{"formula": "free-standing (001) slab of polar orthorhombic (Pca21) ZrO2 with 6 cation layers", "case": "polar axis c, with 2 × (OH⁻ added on the positive face and H⁺ added on the negative face) per 27 Å² cell, faces named by its polarization as cut", "xc": "LDA on r2SCAN+rVV10 geometries", "remark": "not checked against measurements; the film left that phase as it relaxed, and what it became depends on the search", "slab energy in excess of the bulk crystal and free H2O at 0 K, divided by the total area of both surfaces [J/m2]": 0.217, "energy with respect to the bulk monoclinic (P21/c) phase and isolated H2O at 0 K [meV per cation]": 100.3}